First-principles data

Q: What does AM05 give for Hf6ZnBi2 [P-62m] (remark: doubtful: it includes the strain energy of another functional's geometry)?
A: The formation energy from the elements is -0.2 eV atom⁻¹.

Task: estimate the WC result for Cd2 Hg1 S1 Te4 Zn2 [P1] (P1-type order, 50% pairs of dissimilar atoms) (remark: doubtful: it includes the strain energy of another functional's geometry).
Answer: formation energy from the elements -0.3 eV atom⁻¹

Q: What does SevenNet-0 (machine-learned potential) give for LaAg2InO2Se2 [P4mm]?
A: The formation energy from the elements is -1.3 eV atom⁻¹.

Task: estimate the DFT (PBEsol) result for As3 P2 Sb1 Sc6 [Cm].
Answer: formation energy from the elements -1.4 eV atom⁻¹

Task: estimate the DFT (PBEsol) result for TaPt6Ga [P4/mmm].
Answer: formation energy from the elements -0.6 eV atom⁻¹

Q: What does r2SCAN+D3(BJ)+SOC give for Br1 C1 N1 [R3m]?
A: The formation energy from the elements is 0.4 eV atom⁻¹.
When Br1 C1 N1 (Pmmn) is measured, the formation enthalpy is 0.4854 eV/atom (298 K).

Q: What does PET-OMat-S (machine-learned potential) give for TaRe2S3Se3 [Cm] (remark: doubtful: it includes the strain energy of another functional's geometry)?
A: The formation energy from the elements is -0.6 eV atom⁻¹.

Q: What does DFT (r2SCAN) give for In1 Pt7 [Fm-3m]?
A: The formation energy from the elements is -0.2 eV atom⁻¹.

Task: estimate the DFT (PBEsol) result for Ag6 Mn1 Ni5 [Immm].
Answer: formation energy from the elements 0.3 eV atom⁻¹

Task: estimate the DFT (PBEsol) result for Ta1 Ti1 W4 [C2/m].
Answer: formation energy from the elements -0.1 eV atom⁻¹

Q: What does DFT (r2SCAN) give for Li2 Mg1 S4 Si1 [I-4]?
A: The formation energy from the elements is -1.4 eV atom⁻¹.

Task: estimate the MACE-MPA-0 (machine-learned potential) result for AgAuIn4 [Amm2].
Answer: formation energy from the elements -0.1 eV atom⁻¹